Simulation summary

gadolinium gallium oxide (GdGaO$_{3}$) [Pnma] was studied in PET-OMat corrected by r2SCAN, by classical dynamics, where its average linear CTE (300–1200 K, MD with a DFT-corrected MLIP) equals 11.6 10⁻⁶/K.